Calculated properties

Task: estimate the DFT (LDA) result for ordered In0.5Al0.5SnO3 (R3, #146) (-0.5% biaxial strain in the (0001) plane).
Answer: hole eff. mass (directional harmonic avg.) 2.273 m0

Q: What does DFT-PBEsol give for Sn2WSiO8 (R3m) (at 2 GPa)?
A: The hole eff. mass (directional harmonic avg.) is 2.891 m0.

Q: What does DFT-PBEsol give for Al2GaP3 (C222, #21) (-2% biaxial strain in the (010) plane)?
A: The hole eff. mass (directional harmonic avg.) is 0.298 m0, the energy relative to the unstrained structure is 7.074 meV per atom and the average in-plane stress (σxx + σyy)/2 (tensile > 0) is -2.784 GPa.

Task: estimate the PBE+D3(BJ) result for AlBa3As3 (Cmce, #64).
Answer: hole eff. mass (directional harmonic avg.) 0.745 m0

Q: What does DFT (LDA) give for Ba2CaSn3O9 (P4/mmm) (on the lattice of Ba2CaTi3O9)?
A: The hole eff. mass (directional harmonic avg.) is 2.215 m0.

Q: What does PBE+D3 give for ordered Mg0.5Zn0.5SiN2 (P2_1, #4) (+1.6% uniaxial strain along [100], other dimensions held) (remark: doubtful)?
A: The hole eff. mass (directional harmonic avg.) is 1.249 m0.

Q: What does PW91 give for rock-salt magnesium oxide (-0.75% uniaxial strain along [110])?
A: The hole eff. mass (directional harmonic avg.) is 0.860 m0, the energy relative to the unstrained structure is 0.486 meV per atom and the longitudinal stress in uniaxial tension (+) or compression (−) is -2.119 GPa.

Q: What does GFN1-xTB (tight binding) give for a free-standing 2D crystal of ordered W0.5Mo0.5S2 (+0.5% biaxial strain in its plane)?
A: The hole eff. mass (directional harmonic avg.) is 1.127 m0, the energy relative to the unstrained structure is 0.584 meV per atom and the average in-plane stress σ2D (+ tensile, − compressive) is 0.602 N/m.

Task: estimate the DFT-PBEsol result for Sr2HfTiO6 (P4/m).
Answer: hole eff. mass (directional harmonic avg.) 1.211 m0

Q: What does DFT-PBE give for SnPb4Se3Te2 (Cm, #8) (remark: doubtful)?
A: The hole eff. mass (directional harmonic avg.) is 0.115 m0.

Task: estimate the DFT-PBE result for Ga2InScO6 (R3, #146) (+3% biaxial strain in the (0001) plane).
Answer: hole eff. mass (directional harmonic avg.) 2.564 m0 and average in-plane stress (σxx + σyy)/2 (tensile > 0) 10.11 GPa

Task: estimate the DFT (LDA) result for Pb2SnTiO6 (Pmm2) (+1.6% biaxial strain in the (001) plane) (remark: doubtful).
Answer: hole eff. mass (directional harmonic avg.) 0.620 m0

Q: What does DFT-PBE give for a free-standing 2D crystal of Sn2GeMgO4 (+1.6% uniaxial strain along a shortest lattice vector)?
A: The hole eff. mass (directional harmonic avg.) is 3.946 m0.

Q: What does GLLB-SC give for Si2GeO6 (C222, #21) (remark: doubtful)?
A: The hole eff. mass (directional harmonic avg.) is 3.426 m0.

Task: estimate the DFT-PBEsol result for ordered Ba0.5Sr0.5TiO3 (Fm-3m, #225) (-2% biaxial strain in the (111) plane).
Answer: hole eff. mass (directional harmonic avg.) 1.077 m0, energy relative to the unstrained structure 12.71 meV per atom and average in-plane stress (σxx + σyy)/2 (tensile > 0) -8.266 GPa

Task: estimate the SCAN result for ScGe2SbS5 (P3m1, #156).
Answer: hole eff. mass (directional harmonic avg.) 0.775 m0

Q: What does DFT-r2SCAN give for Sn2Pb2N3F3 (Pmmm, #47)?
A: The hole eff. mass (directional harmonic avg.) is 0.353 m0.

Q: What does DFT-PBE give for GeSiN2O (Cm) (+3% uniaxial strain along [010])?
A: The hole eff. mass (directional harmonic avg.) is 2.436 m0 and the longitudinal stress in uniaxial tension (+) or compression (−) is 6.213 GPa.

Task: estimate the DFT-PBE result for gallium antimonate (P3_121, #152) (remark: doubtful).
Answer: hole eff. mass (directional harmonic avg.) 6.401 m0

Q: What does DFT-PBEsol give for In2AlBZrO6 (R3m, #160) (remark: doubtful: it relaxed to a cell whose proportions differ from the given one's by over 8%)?
A: The hole eff. mass (directional harmonic avg.) is 0.555 m0.

Q: What does DFT-r2SCAN give for brownmillerite barium indate (remark: doubtful)?
A: The hole eff. mass (directional harmonic avg.) is 0.718 m0.

Task: estimate the rVV10 result for MnSbS3 (R-3, #148) (-0.8% biaxial strain in the (0001) plane).
Answer: hole eff. mass (directional harmonic avg.) 1.183 m0, highest spin moment of any atom 2.494 Bohr magnetons, energy relative to the unstrained structure 1.166 meV per atom and average in-plane stress (σxx + σyy)/2 (tensile > 0) -1.127 GPa

Q: What does r²SCAN+rVV10 give for GeSn2ZnO4 (P4/nmm, #129)?
A: The hole eff. mass (directional harmonic avg.) is 1.031 m0.

Task: estimate the DFT-r2SCAN result for Cd5PbS2Se4 (Cm, #8) (+1.5% uniaxial strain along [010]) (remark: doubtful).
Answer: hole eff. mass (directional harmonic avg.) 0.930 m0